First-principles data

rutile GeO2 [P42/mnm], (100) surface, 17.7 Å film; r²SCAN; electron affinity: 5.97 eV
MgZn5O6 [P3m1], N substituting for O (site 2 of 6), 1 in 18; GGA-PBE; unit-cell edge length a: 3.283 Å; unit cell dimension c: 15.88 Å; average nearest-neighbor distance at the 4-coordinate dopant site: 1.955 Å; relative change in mean atomic volume: -0.100 %
Cd2HgZn2S5 (11-20) [R3m], 4.0 Å slab; HSE03; calculated band gap: 2.87 eV
HfZrO4 [I41/a], Cu substituting for Hf, 1 in 4; PBE+U; net spin magnetization integrated over the cell: 1 Bohr magnetons; maximum atom-resolved spin moment: 0.354 Bohr magnetons
HfPd2 [I4/mmm], (110) surface, 12.1 Å film; GGA-PBE; E_vac − EF: 4.20 eV
Hf2CN [R-3m], neutral N vacancy, 28-atom cell, from the pure elements; MACE-MPA-0 (machine-learned potential); energy of formation: 3.60 eV
rock-salt MgS (001), 7.8 Å slab; HSE06@PBE; calculated smallest direct gap: 4.191 eV
In4Se3S [C2/m], two-dimensional crystal, 2-layer stack; r2SCAN+D3(BJ); VBM depth below vacuum: 5.99 eV